Simulation summary

Crystal	Space group	Case	Functional	Remark	Result
cubic O₂Zr	Fm3̄m	-	mBJ	-	directionally averaged hole effective mass (harmonic mean) 0.754 m_0
Hf₃O₈Zr	Pmm2	-	SCAN	doubtful	directionally averaged hole effective mass (harmonic mean) 1.274 m_0
BaBiNaO₆Zr	P4₂/mmc	-	GGA-PBE	doubtful	directionally averaged hole effective mass (harmonic mean) 2.053 m_0
Ga3P2As	P3m1	+1.5% shear strain between [11-20] and [0001]	GLLB-SC	-	directionally averaged hole effective mass (harmonic mean) 0.204 m_0
Al₂GaP₃	I4̄m2	+2% biaxial strain parallel to (100), zero out-of-plane strain	GGA-PBEsol	-	directionally averaged hole effective mass (harmonic mean) 0.294 m_0; energy difference ΔE with respect to the unstrained lattice 9.970 meV per atom; average in-plane stress (tensile positive) 3.854 GPa
AlInN₂	P3m1	-	GGA-PBEsol	-	directionally averaged hole effective mass (harmonic mean) 0.395 m_0
Cd₆Mg₂S₃Se₅	Cm	(001)-plane biaxial strain: +2%	r²SCAN	-	directionally averaged hole effective mass (harmonic mean) 0.424 m_0; energy difference ΔE with respect to the unstrained lattice 4.306 meV per atom; average in-plane stress (tensile positive) 1.365 GPa
S₈SnTi₃	P4̄	-	GGA-PBEsol	doubtful	directionally averaged hole effective mass (harmonic mean) 1.706 m_0
CdZnTe2	R3m	-	GGA-PBEsol	-	directionally averaged hole effective mass (harmonic mean) 0.159 m_0
ZrSiC2	Cm	-	LDA	-	directionally averaged hole effective mass (harmonic mean) 0.767 m_0
Cs2TlBiF6	Fm-3m	-	GGA-PBE	-	directionally averaged hole effective mass (harmonic mean) 0.335 m_0
Ge₂SSe	Pmn2₁	-	rVV10	-	directionally averaged hole effective mass (harmonic mean) 0.393 m_0; Voigt–Reuss–Hill shear modulus 17.08 GPa; Young's modulus (Voigt–Reuss–Hill average) 42.91 GPa; Poisson's ratio νH in the Hill approximation 0.257
MgZnO2	P-4m2	-1.6% biaxial strain in the (110) plane	GGA-PBE	-	directionally averaged hole effective mass (harmonic mean) 0.798 m_0; energy difference ΔE with respect to the unstrained lattice 2.340 meV per atom; average in-plane stress (tensile positive) -1.856 GPa
Li₄OS₃Zr	Cmc2₁	under uniaxial strain of +1.6% in the [100] direction	GGA-PBE	-	directionally averaged hole effective mass (harmonic mean) 1.196 m_0; energy difference ΔE with respect to the unstrained lattice 0.621 meV per atom; uniaxial stress (tension positive) 0.797 GPa
Sc6InN7	R-3m	-	GGA-PBEsol	doubtful: the gap is so narrow that the bands may be inverted	directionally averaged hole effective mass (harmonic mean) 0.384 m_0
AlBi₂O₆Sc	P4/mmm	-	GGA-PBE	doubtful	directionally averaged hole effective mass (harmonic mean) 1.437 m_0